DFT results

H2N4OZr6 (R-3m) by r2SCAN → energy of formation -1.7 eV/atom
Pb2MoO4 (P-4) by r2SCAN → energy of formation -1.6 eV/atom